DFT results

At the Boltzmann equation in r²SCAN level, the lanthanum magnesium palladium oxide La₂MgPdO₆ [P2₁/c] shows a share of the lattice thermal conductivity that is tunnelling between modes at 300 K by the Boltzmann equation in r2SCAN of 8.16 %, a ratio of the best direction's lattice thermal conductivity to the worst's at 300 K by the Boltzmann equation in r2SCAN of 1.23, a lattice thermal conductivity in its worst direction at 300 K by the Boltzmann equation in r2SCAN of 4.14 W/(m K), a mean width of the phonons, as a share of their frequency, in r2SCAN at 300 K of 2.2 % and a mean lattice thermal conductivity at 300 K by the Boltzmann equation in r2SCAN of 4.66 W/(m K).

According to r²SCAN+rVV10, the (112) face of Sr-Ga compound Sr₂Ga [Pnma] has a surface energy of 0.7 J/m².

According to r²SCAN+rVV10, Sr3Ge2O7 [I4/mmm] has a density of 5.98 g/cm³, an energy above competing phases of 46 meV/atom and a cohesive energy of 5.49 eV/atom.

According to r²SCAN+rVV10, stillwellite-type PrGeBO5 [P31] has a bulk modulus of 151 GPa.